DFT results

PET-OMat-S (machine-learned potential) predicts that the indium gallium aluminum phosphide InGaAlP$_3$ in P3m1 has a mean atomic volume of 22.6 Å^3/atom.

GGA-PBE predicts that a neutral Au interstitial in Au5Sn in R32 (24-atom cell) (remark: doubtful: the k-mesh, or the interpolation on it, may be too coarse) has a near-Fermi-level density of states (DOS, window half-width ≈ 0.4 eV) of 0.245 states/eV per atom.